Within HSE06 (relaxed in HSE06), H at an interstitial site in amorphous In-Ga-Zn oxide (In:Ga:Zn = 2:3:1 at. ratio) (model 1 (174 atoms/cell), Fermi level at E_C, reservoir ½H2) (remark: a learned potential made the glass; not checked against measurements) is found to have a min. E_f over sites (charge state +1) of -0.81 eV and a lowest formation energy over sites at charge -1, considering only hydride configurations at -1 of 0.87 eV.
The reaction H* + H* → H2(g) (recombinative desorption) at the two atoms of one dimer (Si-H and Si-H) on Si(001)-(2×1):H with a single Sn atom directly beneath the reaction site (in-plane supercell area 2.36 nm²) was studied in transition-state theory on rev-vdW-DF2//r2SCAN+rVV10 (remark: r2SCAN+rVV10 missed its lab check on barriers), where its log10(k/s⁻¹) at 400 °C equals -4.3, its log10(k/s⁻¹) at 600 °C equals -0.3, its log10(k/s⁻¹) at 800 °C equals 2.3 and its log10(k/s⁻¹) at 1000 °C equals 4.1.
the intermediate in the aqueous cleavage of the Ge-N bond of Ge(OH)3-NH2 (a cluster model of the oxidised surface of a nitride of Ge) by HF (3 further explicit waters, etchant at 1 mol/L, associative path; at this point: adduct) was studied in ωB97M-V/SMD//B3LYP-D4, where its Ge–N(leaving group) Wiberg bond index equals 0.49, its charge of the central Ge in Knizia's intrinsic atomic orbital scheme equals 1.76 e, its IAO partial charge of the leaving nitrogen atom equals -0.76 e and its Wiberg bond order (WBO) of the new germanium–fluorine bond equals 0.49.
Within HSE06 + Boltzmann transport with a constant relaxation time, antiperovskite Sc3InN (r2SCAN lattice parameters and atomic positions) (remark: the same calculation in r2SCAN missed its lab check on Hall coefficients for a constant mean free path) is found to have a 295 K ordinary Hall coeff. (low field, − for electrons, + for holes) of -4.31 ×10⁻¹⁰ m³/C.
Within ωB97M-V/C-PCM//B3LYP-D4, the wet-etch step in which aqueous H2PO4⁻ breaks the In-O bond of the In2O3 cluster model In(OH)2(H2O)-OIn(OH)2(H2O) (3 additional explicit waters, etchant concentration 1 mol/L, via initial coordination of the entering group to the metal) (remark: this method missed its lab check; the metal has fewer neighbors than in many solids, so may react far more easily than its film; the metal may hold too few waters; ωB97M-V's barriers on metals are below measured ones; forms with a further bridge, which can be much lower, were left out) is found to have an activation free energy at 25 °C (largest rise from the reactants or any earlier minimum) of 61.9 kJ/mol and a common logarithm of the transition-state theory (TST) rate per bond per second in 1 molar etchant at 25 °C of 2.0.
P substitution for Si at the (113) TB of C54 TiSi2 (1 solute atom per 0.72 nm², axes chosen with a < b < c) was studied in RPBE (remark: not checked against measurements; the fracture surfaces are metastable), where its Rice-Wang embrittlement energy per solute atom, signed negative for embrittlers and positive for cohesion enhancers, solute not redistributed after cleavage equals -0.45 eV.
A complex of an interstitial hydrogen atom and an interstitial hydrogen atom (H_i–H_i) in beta-SiC (most stable configuration of each charge state) was studied in hybrid DFT (HSE06) (remark: the pair may not be bound; not checked against measurements), where its shift of the defect formation energy on -1.5% hydrostatic volume change, q = +2, Fermi level pinned at the valence band maximum equals 96 meV, its shift of the defect formation energy on +1.5% hydrostatic volume change, q = +2, Fermi level pinned at the valence band maximum equals -100 meV, its E_f(ε) − E_f(0) for charge state q = +2 with E_F at the VBM, biaxial strain ε = +2% in the (001) plane, most favorable orientation equals 112 meV, its change in defect formation energy at -1% strain under uniaxial stress along [110] for charge state +2, most favorable orientation, Fermi level at the VBM equals 143 meV and its change in defect formation energy at +1% strain under uniaxial stress along [110] for charge state +2, most favorable orientation, Fermi level at the VBM equals -13 meV.
An O atom (bonded to 1 Ga and 3 Zn; 3.73 Å from the defect) at an O vacancy (charge +2; the missing O was bonded to 2 In, 1 Ga and 1 Zn; nearest metals Ga at 2.0 Å, In at 2.1 Å, In at 2.5 Å, Zn at 2.6 Å and Zn at 3.2 Å) in amorphous In-Ga-Zn oxide (In:Ga:Zn = 4:2:3) was studied in LAK on r2SCAN geometries (remark: such values missed their lab check; a learned potential made the glass), where its ¹⁷O C_Q equals 3.27 MHz.
Within DFT (r2SCAN), a Zn atom (bonded to 4 O; 2.75 Å from the defect) at interstitial H (charge +1; as a hydroxyl; nearest metals Ga at 2.4 Å, Ga at 2.5 Å, Ga at 2.5 Å, Zn at 2.6 Å and Zn at 2.7 Å) in amorphous GaZnO_x (Ga/Zn = 1/1) (remark: such values missed their lab check; a learned potential made the glass) is found to have a ⁶⁷Zn NMR quadrupolar coupling parameter C_Q of -10.9 MHz and an EFG tensor asymmetry of 0.71.
PH3 adsorbed on Ru(0001) was studied in detailed balance with unit sticking on RPBE//rev-vdW-DF2 (remark: the same calculation in rev-vdW-DF2 missed its lab check on binding energies; some starts fell apart, so it may be short-lived), where its desorption rate constant at 200 °C, log10(k/s⁻¹) equals 4.9, its desorption rate constant at 300 °C, log10(k/s⁻¹) equals 6.6 and its desorption rate constant at 400 °C, log10(k/s⁻¹) equals 7.9.
The reaction Sc* + F* + Sn(acac)2(g) → Sc(acac)* + SnF(acac)(g) at a top Sc atom (originally bonded to 6 F) on ScF3 (100) facet at its site of sixfold coordination (1.62 nm² slab cell) was studied in HSE06-D3(BJ)//r2SCAN+rVV10 (remark: not checked against measurements), where its ΔE of ligand uptake equals -1.16 eV.
a slab model of the orthorhombic Pca21 Hf0.5Zr0.5O2 (100) surface (free-standing, 6 cation layers) (polar axis c, Hf and Zr in alternate planes, 1×2 cell, bare, doped with 1 La for Hf and 1 interstitial H per 51 Å² cell, dopants in the outermost cation layer at the face with the lower vacuum level before doping) was studied in r2SCAN on r2SCAN+rVV10 geometries (remark: the same calculation in r2SCAN+rVV10 missed its lab check; the doped film is only metastable), where its energy of segregation from the slab's innermost layers (negative when energetically favourable) equals -2.539 eV per La.
Within HSE06 on r2SCAN geometries, an O atom (bonded to 1 In and 3 Zn at 1.93 to 2.17 Å) in amorphous In-Zn oxide (In:Zn = 1:3) (defect-free, quenched sample 2) (remark: such values missed their lab check; a learned potential made the glass; the sign means little, as η is near 1) is found to have a ¹⁷O C_Q of -3.46 MHz.
4H-SiC (P63mc) with In on 6.25% of the C sites (3.0×10²¹ cm⁻³) (periodic array of neutral dopants, site beside 4 Si (hexagonal), at the undoped r2SCAN lattice, site symmetry 3m, no spin-orbit coupling) was studied in LAK on r2SCAN geometries (remark: not checked against measurements; another form is close in energy, and other methods may prefer it), where its calculated mean energy of the second-lowest majority-spin In p level in the gap (above the valence band edge) equals 3.26 eV, its calculated bottom of the second-lowest majority-spin In p level in the gap (above the valence band edge) equals 2.98 eV, its calculated top of the second-lowest majority-spin In p level in the gap (above the valence band edge) equals 3.66 eV, its filling of the second-lowest majority-spin In p level in the gap equals 0.0 % and its share on In of the second-lowest majority-spin In p level in the gap equals 35 %.
the gas-phase dissociative electron attachment e⁻ + SnH3(iPr) → SnH3⁻ + iPr was studied in ωB97M-V//ωB97X-D3(BJ) (remark: not checked against measurements), where its thermochemical reaction threshold ΔE(0 K) equals 0.70 eV.
A C atom (bonded to H and 2 C, and to 2 W of the surface; one of 2 alike) of intact adsorbed aniline on uncovered (110) face of tungsten (areal coverage of 0.88 per square nanometer) was studied in r2SCAN on r2SCAN+rVV10 geometries, where its ground-state q_Bader(C) equals -0.23 e, its Bader charge on C in the core-hole state, including the charge of the hole equals -1.23 e, its extra electrons in the adsorbate's Bader volumes with the core hole relative to the ground state (overestimate of charge transfer) equals 0.84 and its spread of initial-state C 1s binding-energy shifts over like sites (maximum minus minimum) equals 0.13 eV.